Simulation summary

1. C$_{8}$H$_{26}$Al$_{2}$N$_{4}$ in P$\bar{1}$, +1% isotropic strain within the (001) plane: r²SCAN+D3(BJ)-ATM calculated smallest direct gap 4.217 eV
2. W$_{3}$S$_{2}$Se$_{2}$Te$_{2}$ in P3m1: DFT (LDA) calculated smallest direct gap 1.480 eV